First-principles data

Task: estimate the G0W0 from r2SCAN + r2SCAN relaxation energies result for La on Si's site in 3C-SiC (F-43m) (remark: a lower state may be missing; less sure for a partly filled d or f shell; not converged with the cell's size; not checked against measurements).
Answer: E(+1/0) - E_VBM 0.84 eV

Q: What does r2SCAN+rVV10//rev-vdW-DF2 give for the dissociation of adsorbed HI into adsorbed H and I on Mo(110) with 10.7 preadsorbed O atoms per nm² (1.12 nm² cell) (remark: the same calculation in rev-vdW-DF2 missed its lab check on clean surfaces' barriers; the layer has a lower arrangement that the search missed; the saddle is mainly another motion than the bond's breaking)?
A: The E_a from the adsorbed reactant is 0.29 eV.

Task: estimate the ωB97M-V/SMD//B3LYP-D4 result for the aqueous cleavage of the Si-N bond of Si(NH2)2(OH)-NHSiH3 (a cluster model of silicon nitride) by H2PO4⁻ (3 further explicit waters, etchant at 1 mol/L, associative path) (remark: this method missed its lab check).
Answer: ΔE_elec of the reactant complex vs. separated reactants -58.2 kJ/mol, electronic energy of the first transition structure (Si–O formation accompanied by H transfer) measured from the reactants at infinite separation -25.4 kJ/mol, ΔE_elec of the first intermediate (adduct) vs. separated reactants -105.5 kJ/mol, electronic energy of the hydrogen-transfer transition state (TS2) referenced to the infinitely separated reactants -64.7 kJ/mol, electronic energy ΔE of intermediate 2 (adduct) referenced to the free reactants -92.6 kJ/mol and electronic energy of the exit-channel complex relative to the separated-reactant asymptote -83.7 kJ/mol

Task: estimate the transition-state theory on rev-vdW-DF2//r2SCAN+rVV10 result for the reaction OH* + EtOH → OEt* + H2O (EtOH = ethanol) on TiN(111) covered by a complete O layer continuing the N sublattice, with H on one third of the O atoms (0.93 nm² cell, gas at 10 Pa) (remark: this method missed its lab check on sticking probabilities).
Answer: Arrhenius activation energy for reaction from the adsorbed state (250 °C) 2.29 eV, log10(k/s⁻¹) from the adsorbed state at 250 °C -9.8, decadic logarithm of the reverse reaction rate constant, k in s⁻¹, at 250 °C -11.3 and log10 of the reaction probability per surface collision at 250 °C -20.3